DFT results

When tetragonal Sn4Pt3ScLa2 [No. 115] is calculated with r²SCAN, the calculated band gap with SOC is 0.00 eV.
When trigonal Ir8MgSc3 [No. 156] is calculated with r²SCAN, the calculated band gap with SOC is 0.00 eV.
We ran r²SCAN on tetragonal Tl2Mg2Ba [No. 139] and found that its calculated band gap with SOC is 0.00 eV.
When SrCa2PuTe4 [P2/m] is calculated with r²SCAN+rVV10, the calculated band gap with SOC is 0.00 eV.
When orthorhombic TaSc4N5 [No. 71] is calculated with r²SCAN, the calculated band gap with SOC is 0.00 eV.
We ran r²SCAN on Hf2Rh3Zn2 [C2/m] and found that its calculated band gap with SOC is 0.00 eV.
We ran r²SCAN on tetragonal Sn2In2Sr [No. 139] and found that its calculated band gap with SOC is 0.00 eV.
We ran HSE on YRh5SnP2 [P4/mmm] and found that its calculated band gap with SOC is 0.00 eV.
We ran r²SCAN+U on rhombohedral NiZnPb2O6 [No. 146] and found that its calculated band gap with SOC is 0.05 eV.
When tetragonal Cu2Pd5Hf [No. 139] is calculated with r²SCAN, the calculated band gap with SOC is 0.00 eV.
When rhombohedral Ta3Al5La2Sr6O24 [No. 166] is calculated with r²SCAN, the calculated band gap with SOC is 3.94 eV.
When SrCu2Sn2 [P4/nmm] is calculated with r²SCAN, the calculated band gap with SOC is 0.00 eV.